Calculated properties

Formula; Symmetry; Case; Method; Remark; Highest zone-center phonon [cm-1]
Fe3PdNi2 intermetallic; C2/m; -; PET-OMat-S (machine-learned potential); without LO-TO splitting; 279
scandium indium gallium nitride Sc4InGaN6; Pm; -; DFT-PBEsol; without LO-TO splitting; 648
NaBiPI; R3m; in the AgBiPI lattice; DFT (LDA); without LO-TO splitting; 279
Cd4Te3Se; P-43m; +1.5% (111) biaxial strain; PBE+D3(BJ); without LO-TO splitting; 164